Simulation summary

According to r2SCAN+rVV10, AsH$_{3}$ on F- and NH-terminated β-Si$_{3}$N$_{4}$(0001) (6.0 and 6.0 per nm², respectively) (molecular adsorption, coverage 0.67 nm⁻²) has a shortest adsorbate-surface As(ads)···H(surf) contact (non-bonded) of 2.90 Å and a largest change in As–H bond distance upon adsorption of -0.003 Å. At the r2SCAN+rVV10 level, AsH3 adsorbed on α-cristobalite SiO2(101) with 4.9 single silanols per nm² (coverage 0.61 per nm², intact) shows a shortest adsorbate-surface As(ads)···H(surf) contact (non-bonded) of 2.59 Å and a largest change in As–H bond distance upon adsorption of -0.007 Å.